{"formula": "Na2B2Se7", "sg": "#2", "case": "neutral point defect V_{B}, cell size N_atoms = 44", "xc": "vdW-DF2", "calculated ε(lowest unoccupied) − ε(highest occupied) [eV]": 0.198}
{"formula": "PtZrHfSe6", "sg": "#156", "xc": "vdW-DF3-opt1", "calculated ε(lowest unoccupied) − ε(highest occupied) [eV]": 0.058}
{"formula": "GaInPSb", "sg": "#115", "case": "point defect As_{Sb} (next to 4 Ga), 1 in every 8 substituted", "xc": "WC", "calculated ε(lowest unoccupied) − ε(highest occupied) [eV]": 0.000}
{"formula": "ordered GaAs0.5Sb0.5", "sg": "#8", "case": "point defect Pb_{Ga} (site 4 of 8), 1 in every 24 substituted", "xc": "LDA", "calculated ε(lowest unoccupied) − ε(highest occupied) [eV]": 0.000}
{"formula": "PdZrAs", "sg": "#194", "case": "point defect Ti_{Zr} (site 1 of 2), 1 in every 16 substituted", "xc": "HSE06", "calculated ε(lowest unoccupied) − ε(highest occupied) [eV]": 0.000, "maximum spin magnetic moment on a single atom [μ_B]": 0.943}
{"formula": "BaSiP2O8", "sg": "#12", "case": "point defect Br_{O} (4-fold site), 1 in every 24 substituted", "xc": "vdW-DF-cx", "calculated ε(lowest unoccupied) − ε(highest occupied) [eV]": 0.802}
{"formula": "GaAl5P3Sb3", "sg": "Pmm2", "case": "N substituting for P (site 2 of 2), 1 in 6", "xc": "DD-r2SCANH", "calculated ε(lowest unoccupied) − ε(highest occupied) [eV]": 0.000}
{"formula": "V3Ba2O9", "sg": "#4", "xc": "LC-ωPBE", "calculated ε(lowest unoccupied) − ε(highest occupied) [eV]": 8.709, "maximum spin magnetic moment on a single atom [μ_B]": 0.788}